Computed values

clean amorphous InGaZnO$_{4}$, surface Zn atom (bonded to H and 3 O; 1.6 Å below the adsorbate-free surface's top heavy atom) beside intact adsorbed SiH3(NiPr2), areal coverage of 0.86 per square nanometer
functional: PBEsol ΔSCF on r²SCAN+rVV10 geometries
remark: its lab check passed, but had no case like this; one small patch, and a learned potential made the glass; partly dissociated, with a bond stretched by over 18%; its calibration, in a metal, may not carry over; at best metastable, as a reacted form is lower; a bond of the surface opens
core-level Zn 2p3/2 binding energy (from the vacuum level of the adsorbate-free surface, calibrated to one measured line): 1027.13 eV